| Compound | Case | Functional | Remark | E_surf [J/m2] |
|---|---|---|---|---|
| C40 TaSi2 | (0001) face, t_film = 8.7 Å | PBE | doubtful: it includes the strain energy of another functional's geometry | 2.36 |